DFT (PBEsol) run on Al2Co2NiPt (P4mm, tetragonal), (110) facet, 7.9 Å thick film finished: specific surface energy = 2.2 J m-2